Calculated properties

[r2SCAN+rVV10] bare TiN(100), reaction ZrCl4 → ZrCl3* + Cl* at a full inhibitor layer of butanethiol (bound by BuSH → C4H9S* + ½ H2; 5.6 per nm²), 1.78 nm² cell (remark: other bonds change too; the inhibitors move aside, over an unknown barrier; the reference layer relaxed to a lower form): d(Zr–Cl) of the reacting pair at the TS = 3.08 angstrom, d(Zr–Ti) of the reacting pair at the TS = 4.12 angstrom, d(Cl–Ti) of the reacting pair at the TS = 2.42 angstrom